Calculated properties

formula & symmetry & system & method & remark & result \\
\hline
HfSiO4 & I41/amd & silicon-silicon pair (Si_{Hf}–Si_{Hf}), q = +1, S = 1/2, approximately C1 symmetry & r2SCAN on HSE06 geometries & - & integrated spin density summed over all Hf sites -0.01 electrons; integrated spin density summed over all O sites 1.02 electrons; integrated spin density summed over all Si sites -0.01 electrons \\
HfO2 (hafnium oxide) & Pca21 & tantalum-lanthanum pair (Ta_{Hf}–La_{Hf}), q = -1, S = 1/2, approximately C1 symmetry & HSE06 & the electron may be partly the host's own & integrated spin density summed over all Hf sites 0.05 electrons; integrated spin density summed over all La sites 0.01 electrons; integrated spin density summed over all O sites 0.26 electrons; integrated spin density summed over all Ta sites 0.67 electrons \\
monoclinic ZrO2 & P21/c & niobium-hafnium pair (Nb_{Zr}–Hf_{Zr}), -1 charge state, S = 1, near-C1 symmetry & HSE06 & - & integrated spin density summed over all Hf sites 0.00 electrons; integrated spin density summed over all Nb sites 1.47 electrons; integrated spin density summed over all O sites 0.41 electrons; integrated spin density summed over all Zr sites 0.12 electrons \\
HfZrO4 & Pc & N on O's site next to W on Hf's site, polar orthorhombic phase, Hf and Zr in alternate (001) planes, charge -1, spin 1, on the O site with 2 Hf and 2 Zr at a mean 2.19 Å, about C1 symmetry & DD-PBE0 on HSE06 geometries & - & integrated spin density summed over all Hf sites 0.04 electrons; integrated spin density summed over all N sites 0.07 electrons; integrated spin density summed over all O sites 0.34 electrons; integrated spin density summed over all W sites 1.48 electrons; integrated spin density summed over all Zr sites 0.08 electrons \\
hexagonal La2O3 & - & vacancy-hafnium pair (V_{La}–Hf_{La}), q = +1, S = 1/2, approximately C1 symmetry & r2SCAN on HSE06 geometries & a lower, rearranged state exists & integrated spin density summed over all Hf sites 0.00 electrons; integrated spin density summed over all La sites 0.00 electrons; integrated spin density summed over all O sites 1.00 electrons \\